phonons alone in r²SCAN, at 300 K predicts that Tm3InO (space group Pm-3m) has a r2SCAN electron mean free path at 300 K, including any spin-orbit correction of 4.7 nm and a ρ_ph(300 K) of 31.65 micro-ohm cm.

phonons alone in r²SCAN, at 300 K predicts that β-LiAl (space group Fd-3m) has a r2SCAN electron mean free path at 300 K, including any spin-orbit correction of 15.7 nm and a phonon contribution to the electrical resistivity at 300 K at the r2SCAN level, with any spin-orbit coupling (SOC) correction included of 39.18 micro-ohm cm.

phonons alone in r²SCAN, at 300 K predicts that Heusler Cu2TiAl has a r2SCAN electron mean free path at 300 K, including any spin-orbit correction of 7.6 nm and a phonon contribution to the electrical resistivity at 300 K at the r2SCAN level, with any spin-orbit coupling (SOC) correction included of 15.46 micro-ohm cm.

the Boltzmann equation for a metal (on r²SCAN's electron-phonon coupling, with PBEsol's spin-orbit correction) predicts that InSnO2 (space group R-3m) has a r2SCAN electron mean free path at 300 K, including any spin-orbit correction of 17.1 nm, a phonon contribution to the electrical resistivity at 300 K at the r2SCAN level, with any spin-orbit coupling (SOC) correction included of 16.16 micro-ohm cm, a r2SCAN resistivity of a square wire of width 8 nm at 300 K, including any spin-orbit correction of 22.6 micro-ohm cm, an electron transport relaxation time τ_tr at 300 K (Drude model, r2SCAN, incl. any SOC correction) of 9.3 fs, a ratio of the largest to the smallest principal resistivity of 7.74 and an e-ph-limited resistivity at 300 K, minimised over current direction of 11.47 micro-ohm cm.

phonons alone in r²SCAN, at 300 K gives Ti5ON4 (space group Immm) a r2SCAN electron mean free path at 300 K, including any spin-orbit correction of 2.0 nm and a phonon contribution to the electrical resistivity at 300 K at the r2SCAN level, with any spin-orbit coupling (SOC) correction included of 30.38 micro-ohm cm.

phonons alone in r²SCAN, at 300 K predicts that Zr2InN MAX phase has a r2SCAN electron mean free path at 300 K, including any spin-orbit correction of 6.6 nm and a phonon contribution to the electrical resistivity at 300 K at the r2SCAN level, with any spin-orbit coupling (SOC) correction included of 31.47 micro-ohm cm.

phonons alone in r²SCAN, at 300 K predicts that TiNb4Mo3 (space group Pmmm) has a r2SCAN electron mean free path at 300 K, including any spin-orbit correction of 5.1 nm and a phonon contribution to the electrical resistivity at 300 K at the r2SCAN level, with any spin-orbit coupling (SOC) correction included of 18.93 micro-ohm cm.

phonons alone in r²SCAN, at 300 K predicts that ZnAl2 (space group P-3m1) has a r2SCAN electron mean free path at 300 K, including any spin-orbit correction of 17.4 nm and a ρ_ph(300 K) of 3.73 micro-ohm cm.